Calculated properties

## ErAu on AlN(10-10)
r2SCAN with HSE06 band edges results
remark: this method failed its lab check; 4f levels left out
electron barrier: 2.41 eV
hole barrier: 3.20 eV

## Ru2Si on Si(001), with segregated Zn
r2SCAN with HSE06 band edges results
remark: this method failed its lab check
electron barrier: 0.72 eV
hole barrier: 0.40 eV

## Si (001) covered by EuSi₂, with Sn segregation
r2SCAN with HSE06 band edges results
remark: this method failed its lab check
electron barrier: 0.51 eV
hole barrier: 0.61 eV

## orthorhombic SiS₂ (100) with a MAX-phase Ti₂AlN (0001) overlayer
r2SCAN+rVV10 with HSE06 band edges results
remark: this method failed a lab check: a barrier's change between two metals on one substrate
electron barrier: 2.11 eV
hole barrier: 1.77 eV

## amorphous Y₂O₃/In₂AsP interface
r2SCAN with hybrid band edges results
remark: a learned potential made the glass; this method failed its lab check
electron barrier: 2.58 eV
hole barrier: 2.14 eV

## P63/mmc NiAs(10-10) on P-3m1 Ba3MgNb2O9(11-20)
r2SCAN+rVV10 with HSE06 band edges results
remark: this method failed a lab check: a barrier's change between two metals on one substrate
electron barrier: 0.48 eV
hole barrier: 3.78 eV

## AlGaSb₂ (001) covered by CrB
r2SCAN with HSE06 band edges results
remark: this method failed its lab check
electron barrier: 0.84 eV
hole barrier: 0.01 eV

## Ag (111)/rutile-structured SnO₂ (101)
r2SCAN+rVV10 with HSE06 band edges results
electron barrier: -0.12 eV
experiment: Ag on SnO2: Schottky barrier for electrons = 0.65 eV (298 K, photoresponse)

## hexagonal BeO (10-10) with a γ′-Cu₃Al (100) overlayer
r2SCAN+rVV10 with HSE06 band edges results
remark: this method failed a lab check: a barrier's change between two metals on one substrate
electron barrier: 4.93 eV
hole barrier: 4.66 eV

## SiO₂ (110) [I-42d] with a bcc V (110) overlayer
r2SCAN+rVV10 with HSE06 band edges results
remark: this method failed a lab check: a barrier's change between two metals on one substrate
electron barrier: 2.78 eV
hole barrier: 5.05 eV

## AlGaN₂ (000-1) covered by Hf
r2SCAN with HSE06 band edges results
remark: this method failed its lab check
electron barrier: 0.13 eV
hole barrier: 4.05 eV

## GaSb (001) covered by α-FeSi₂
r2SCAN with HSE06 band edges results
remark: this method failed a lab check: a barrier's change between two contacts on one III–V crystal; this method failed a lab check: a barrier's change between two nitrides or other such compounds on Si or Ge
electron barrier: 0.37 eV
hole barrier: 0.16 eV